DFT results

Fe₂AsBr (P6̄m2), at 10 GPa; DFT-PBEsol; change in volume: -13.18 %
MgCdHg₄O₆ (P3m1); MACE-MPA-0 (machine-learned potential); volume: 17.3 Å³/atom
SeO2 (P41212); DFT-PBEsol; hole mass (harmonic mean over directions): 7.261 m_e; highest zone-centre vibration of the computed cell: 811.4 cm⁻¹
ordered WVS₃.₅Se₀.₅ (Pm); rev-vdW-DF2; volume: 18.1 Å³/atom
Ta₆CN₂ (P312), -0.8% biaxial strain in the (10-10) plane; BLYP; density of states within about 0.2 eV of the Fermi level: 0.314 states/eV per atom; energy relative to the unstrained cell: 2.734 meV/atom; mean in-plane stress, positive in tension: -4.010 GPa
ordered SnS₀.₅Se₀.₅ (R3̄m); DFT-PBEsol; bulk modulus: 58 GPa
ordered Na₀.₅Li₀.₅NiO₂ (C2/m), +2% biaxial strain in the (001) plane; DFT-PBE (remark: doubtful); lattice constant c: 5.275 Å
Pb₂ZrSnO₆ (Amm2), -3% biaxial strain in the (100) plane, other dimensions held; SCAN; theoretical band gap: 3.08 eV
Mo₃InTe₃ (P6₃/m), +3% biaxial strain in the (0001) plane; PET-OMAD-S (machine-learned potential); energy relative to the unstrained cell: 7.745 meV/atom; mean in-plane stress, positive in tension: 1.506 GPa
TeSe₃ (P4/mmm), +1.6% uniaxial strain along [001]; DFT-r2SCAN (remark: doubtful); mean Fermi velocity: 12.08 10⁵ m/s; energy relative to the unstrained cell: 1.421 meV/atom
rock salt AgI; DFT-PBEsol; mean electron effective mass: 0.26 m_e; vs experiment: AgI (phase not stated): electron mass = 0.53 m_e (weighted average over directions)
CdTe (P6₄22), +2% uniaxial strain along [0001], other dimensions held; SCAN; theoretical band gap: 0.34 eV; vs experiment: unstrained CdTe (phase not stated): band gap = 1.5 eV (rounded value)
NaZn₃Al (P6/mmm); PET-MAD-S 1.6 (machine-learned potential); elastic constant C44: 10.14 GPa; Poisson's ratio (Hill average): 0.353; longitudinal speed of sound in a polycrystal: 4.150 km/s; transverse speed of sound in a polycrystal: 1.977 km/s; elastic Debye temperature: 256.1 K
CoPtNi₂Si₄ (P2₁/m); revPBE (remark: doubtful: it includes the strain energy of another functional's geometry); formation energy: -0.52 eV/atom
TiO₂ (anatase), -0.75% uniaxial strain along [001]; DFT-PBE; static dielectric constant: 61.9; vs experiment: unstrained TiO2 (anatase, I41/amd): static permittivity = 31 (average over directions)
RuCo2NiSi8 (P2/m); SevenNet-l3i5 (machine-learned potential); lowest optical phonon at the zone centre (negative if imaginary): 14.83 cm⁻¹
rock salt ZnSe; SevenNet-l3i5 (machine-learned potential); bulk modulus: 70 GPa; vs experiment: ZnSe (cubic ZnS type, F-43m): bulk modulus = 60 GPa (mean cation polyhedral modulus, equals crystal's by symmetry)
Mn₃Co₆Ga₂Ge (P3̄m1), -3% uniaxial strain along [11-20]; DFT-PBE; mean transverse strain: 0.966 %
ordered Cs₀.₂₅K₀.₇₅Cl (R3̄m), -0.8% uniaxial strain along [11-20]; DFT-PBE; mean electron effective mass: 0.45 m_e
KBiTi2O6 (Amm2); DFT-HSE06; theoretical band gap: 4.02 eV; vs experiment: K0.5Bi0.5TiO3 (alloy, P4mm): optical gap = 3.01 eV (ceramic, direct, UV-visible)
TiSi2 (Immm); DFT-r2SCAN; density of states within about 0.2 eV of the Fermi level: 0.407 states/eV per atom; mean Fermi velocity: 6.713 10⁵ m/s
Be₃InPBi₂ (P6̄m2); DFT-PBE; volume: 22.2 Å³/atom
TiNb5C3N3 (Cm), -0.8% biaxial strain in the (010) plane; DFT-PBE; density of states within about 0.4 eV of the Fermi level: 0.390 states/eV per atom; energy relative to the unstrained cell: 2.608 meV/atom; mean in-plane stress, positive in tension: -4.761 GPa
ordered Cs₀.₅Rb₀.₅PbCl₃ (P4/mmm); PET-MAD-S 1.6 (machine-learned potential); lowest optical phonon at the zone centre (negative if imaginary): -32.78 cm⁻¹